formula, system, theory, remark, average H–Ge ICOHP of added H bonded to 1 Ge [eV], average H–Ge ICOBI of added H atoms coordinated to 1 Ge
"initially adsorbate-free p(2×2) buckled-dimer Si0.5Ge0.5(100), bearing 3.3 adsorbed H atoms per nm²", A = 1.23 nm² per surface cell, r2SCAN+rVV10, from a provisional projection; one random arrangement of the alloy, -6.06, 0.93